| compound | space group | system | functional | relaxed interlayer spacing (layers 1 and 2 from the top) [Å] | relaxed interlayer spacing (layers 2 and 3 from the top) [Å] | relaxed interlayer spacing (layers 3 and 4 from the top) [Å] |
|---|---|---|---|---|---|---|
| HfN | Fm-3m | free-standing 2.99 nm thick (111) film, 23 atomic layers, both faces Hf-terminated | r2SCAN | 1.310 | 1.222 | 1.347 |